Calculated properties

## RhIr4 (R-3m), (10-11)-oriented surface, 7.0 Å thick
r²SCAN+SOC results
work function Φ: 5.24 eV

## rubidium copper trichloride (I4/mmm)
PBEsol+DMFT results
long-time d-shell moment in the paramagnet (maximum over sites): 0.016 Bohr magnetons
largest instantaneous d-electron local moment: 0.852 Bohr magnetons

## Ag2SiTe3 (Cmc21)
B3PW91 results
calculated band gap: 1.64 eV

## MnO2 (Fd-3m), (001) surface, 4.0 Å film
PBEsol results
remark: not the ground state
magnetic moment: 1.00 Bohr magnetons per atom

## CaS2O6, free-standing 2D crystal
HISS results
calculated largest eigenvalue gap in the neighborhood of the Fermi level: 8.226 eV
calculated energy separation between the highest filled and lowest empty states: 8.226 eV

## cubic perovskite MoBaO3, K_Ba, 1 in every 8 substituted
r²SCAN+SOC results
remark: doubtful
substitution energy: 1.74 eV

## Al4Ga3InAs8 (C2)
HSE06 results
calculated largest eigenvalue gap in the neighborhood of the Fermi level: 1.664 eV
calculated energy separation between the highest filled and lowest empty states: 1.664 eV

## V2SiO5 (I4_1/amd)
PBEsol results
remark: doubtful: the moment doesn't fit the electron count, so bands are partly filled on this k-mesh
electronic DOS in a window of about ±0.4 eV centered on the Fermi energy: 0.609 states/eV per atom
spin polarization near the Fermi level: 77.61 %
largest on-site spin moment: 1.387 Bohr magnetons